DFT results

| formula | system | method | remark | Si 2p3/2 BE (vs. E_vac of the adsorbate-free surface, one-point calibration to experiment) [eV] | Si 2p3/2 binding energy shift relative to the substrate peak [eV] |
|---|---|---|---|---|---|
| bare Si(100), with buckled dimers (p(2×2)) | surface Si atom (bonded to H and 3 Si; 0.3 Å below the adsorbate-free surface's top heavy atom) beside reacted AsH3 (split into AsH2 (on Si) and H (on Si)), coverage 0.85 per nm² | HSE06 ΔSCF on r2SCAN+rVV10 geometries | its lab check passed, but had no case like this; other products may be lower | 104.69 | 0.40 |
| dried amorphous SiO₂ substrate with exposed, strained silicon sites and 1.4 × 10¹⁴ free OH groups per cm² | Si atom (in HI2Si; bonded to H and 2 I, and to O of the surface) of reacted SiH2I2 (split into HI2Si (on O) and H (on Si)), coverage 0.69 per nm² | PBEsol ΔSCF on r2SCAN+rVV10 geometries | its lab check passed, but had no case like this; one small patch, and a learned potential made the glass; the surface is metastable, as it has a lower form; other products may be lower | 107.78 | -0.79 |